First-principles data

compound, space group, case, theory, remark, result
reaction Rh(cod)(Cp)* → Rh(cyclo[CH2CH2CHCHCH2CHCHCH])(Cp)* + H* on Rh(111) precovered with 3.8 NH per nm², -, "1.57 nm² cell, cod: 1,5-cyclooctadiene", optB88-vdW//rev-vdW-DF2, the same calculation in rev-vdW-DF2 missed its lab check on clean surfaces' barriers; any barrier to entering the layer is left out, transition-state energy relative to the gas-phase reactant -0.42 eV
monoclinic HfO₂, P2₁/c, "H–H defect pair (Hᵢ–Hᵢ), charge -1, spin 1/2, about Ci symmetry, nucleus: Hf with 7 O at 2.05 to 2.25 Å, 4.62 Å from the atom with the most spin, mean of 2 alike", r2SCAN on HSE06 geometries, "hardly checked against measurements for such a metal; this charge is never the stable one; the orbital term is left out, and may be large; the isotropic part lacks core polarization", ¹⁷⁷Hf isotropic hyperfine parameter a_iso 8.92 MHz; ¹⁷⁷Hf anisotropic hyperfine parameter b (A∥ = a + 2b) -0.29 MHz
amorphous Al2O3 with 7.2 OH per nm², -, "reaction O-H* + MoF6 → O-MoF5* + HF at a full inhibitor layer of acetic acid (bound by AcOH + OH* → C2H3O2* + H2O; 5.4 per nm²), 1.11 nm² cell, gas at 10 Pa", transition-state theory on HSE06-D3(BJ)//r2SCAN+rVV10, "not checked against measurements; from a constrained structure, not a true saddle; one patch of a glass that a learned potential made; the constraint may raise the top; the reference layer relaxed to a lower form; the slab has a lower form; the true top may be higher; with estimated vibrations", "base-10 logarithm of the per-site net rate in s⁻¹ at 250 °C, assuming no competing reactions -28.3; base-10 logarithm of the per-site net rate in s⁻¹ at 400 °C, assuming no competing reactions -22.3; base-10 logarithm of the per-site net rate in s⁻¹ at 550 °C, assuming no competing reactions -18.4"
wurtzite AlN, P6₃mc, "Mg replacing Al (Mg_Al), charge -1, atom: Al with 4 N at 1.84 to 1.91 Å, 3.1 Å from the defect", HSE06 ΔSCF on r2SCAN geometries, "such values missed their lab check, which had only other elements", Al 2p core-level shift (CLS) referenced to the ideal bulk crystal -0.64 eV